DFT results

| formula | system | theory | remark | result |
|---|---|---|---|---|
| (CH₃)₃CN* on Mo(321) | supercell area of 1.67 nm² | rev-vdW-DF2 | not checked against measurements | adlayer formation energy per adsorbate at 0.6 nm⁻², from CH₄(g), NH₃(g) and H₂(g) 0.83 eV; adlayer formation energy per adsorbate at 1.2 nm⁻², from CH₄(g), NH₃(g) and H₂(g) 0.81 eV; adlayer formation energy per adsorbate at 1.8 nm⁻², from CH₄(g), NH₃(g) and H₂(g) 0.83 eV; adlayer formation energy per adsorbate at 2.4 nm⁻², from CH₄(g), NH₃(g) and H₂(g) 0.83 eV; adlayer formation energy per adsorbate at 3.0 nm⁻², from CH₄(g), NH₃(g) and H₂(g) 0.93 eV; adlayer formation energy per adsorbate at 3.6 nm⁻², from CH₄(g), NH₃(g) and H₂(g) 1.02 eV |
| an adlayer of CH3O on Si-terminated TaSi2(10-12) | 1.53 nm² cell | rev-vdW-DF2 | not checked against measurements; the surface itself rearranges; lies above a mixture of thinner and denser layers in rev-vdW-DF2 | adlayer formation energy per adsorbate at 7.9 nm⁻², from CH₄(g), H₂O(g) and H₂(g) 0.18 eV |
| an adlayer of SiF on Si/Ti-terminated C54-TiSi2(131) (axes a < b < c) | 1.11 nm² cell | RPBE//rev-vdW-DF2 | not checked against measurements; at best metastable in rev-vdW-DF2 | adlayer formation energy per adsorbate at 0.9 nm⁻², from HF(g), SiH₄(g) and H₂(g) -1.52 eV |
| adlayer of Me-amd on Si-terminated NiSi2(111) | 1.15 nm² cell, Me-amd: N,N'-dimethylacetamidinate | optB88-vdW//rev-vdW-DF2 | not checked against measurements | adlayer formation energy per adsorbate at 0.9 nm⁻², from CH₄(g), NH₃(g) and H₂(g) 2.89 eV; adlayer formation energy per adsorbate at 1.7 nm⁻², from CH₄(g), NH₃(g) and H₂(g) 2.97 eV; adlayer formation energy per adsorbate at 2.6 nm⁻², from CH₄(g), NH₃(g) and H₂(g) 3.08 eV; adlayer formation energy per adsorbate at 3.5 nm⁻², from CH₄(g), NH₃(g) and H₂(g) 3.35 eV; adlayer formation energy per adsorbate at 4.3 nm⁻², from CH₄(g), NH₃(g) and H₂(g) 3.83 eV |
| layer of atomically adsorbed phosphorus on the (010) face of NiSi terminated by Ni and Si (indexed with b < a < c) | supercell area of 1.16 nm² | optB88-vdW//rev-vdW-DF2 | not checked against measurements; at best metastable in rev-vdW-DF2 | mean formation energy per adsorbate at 15.6 per nm², against PH₃(g) and H₂(g) -0.49 eV |
| an adlayer of atomic I on N-terminated ε-TaN(10-11) | 1.12 nm² cell | rev-vdW-DF2 | not checked against measurements | integral formation energy per adsorbate at 0.9 nm⁻², referred to gaseous I2 -2.68 eV; integral formation energy per adsorbate at 1.8 nm⁻², referred to gaseous I2 -2.71 eV; integral formation energy per adsorbate at 2.7 nm⁻², referred to gaseous I2 -2.71 eV; integral formation energy per adsorbate at 3.6 nm⁻², referred to gaseous I2 -2.72 eV; integral formation energy per adsorbate at 4.5 nm⁻², referred to gaseous I2 -2.41 eV; integral formation energy per adsorbate at 5.4 nm⁻², referred to gaseous I2 -2.20 eV |
| N adlayer on the Ru(101̄1) surface | supercell area of 0.93 nm² | r2SCAN+rVV10//rev-vdW-DF2 | the surface itself rearranges | integral formation energy per adsorbate at 15.1 nm⁻², referred to gaseous N₂ -0.03 eV; integral formation energy per adsorbate at 16.2 nm⁻², referred to gaseous N₂ 0.09 eV |
| C-covered CoSi₂(111) surface with Si termination (atomic C adlayer) | supercell area of 1.12 nm² | optB88-vdW//rev-vdW-DF2 | not checked against measurements; the surface itself rearranges; at best metastable in rev-vdW-DF2; may be far too high, as forms that rebuild the surface were set aside | mean formation energy per adsorbate at 11.7 per nm², against CH₄(g) and H₂(g) 2.46 eV |